{"formula": "cubic Zn7MgSe8", "sg": "F-43m, No. 216", "case": "Ru_Mg defect, alloy with ordered site occupancies", "xc": "DFT (r2SCAN)", "distance from the Ru atom to its nearest neighbour, Se (charge +2) [Å]": 2.37, "displacement of the Ru atom from the lattice site (charge +2) [Å]": 0.04, "distance from the Ru atom to its nearest neighbour, Se (charge +1) [Å]": 2.40, "displacement of the Ru atom from the lattice site (charge +1) [Å]": 0.07, "distance from the Ru atom to its nearest neighbour, Se (charge -1) [Å]": 2.50, "displacement of the Ru atom from the lattice site (charge -1) [Å]": 0.01}